The (001) surface of CoB (Pnma) (5.8 Å film) was studied in DFT (PBEsol), where its specific surface energy equals 3.55 J m⁻².